First-principles data

crystal  symmetry  measured  theory  result
hcp Ga  P63/mmc  Ga (face-centred orthorhombic, Cmce): density = 5.91 g/cm³ (293 K); Ga (orthorhombic, Cmce): cohesive energy = 2.81 eV per atom  r2SCAN  crystallographic density D_x 6.44 g/cm³; E_coh 2.68 eV/atom; DOS at E_F 0.38 per eV per atom
YBiO2Br2  Pmma  -  perturbation theory for the dielectric response (r2SCAN)  ε_∞ (polaron model input) 4.87